First-principles data

Formula, System, Method, Remark, Vertical level above valence band of 4H-SiC (charge +1 to 0) [eV], Relaxation energy after the vertical transition (charge +1 to 0) [eV], Vertical level above valence band of 4H-SiC (charge 0 to +1) [eV], Relaxation energy after the vertical transition (charge 0 to +1) [eV], Mass-weighted displacement ΔQ between the charge states (+1/0) [amu^½ Å]
Si substituting for C close to the interface between SiO2 and 4H-SiC(11-20), "in 4H-SiC, d = 3.8 Å from interface 1, site CN = 4 (Si)", HSE06, one site in one model; this method missed its lab check, 0.68, 0.39, -0.01, 0.30, 1.1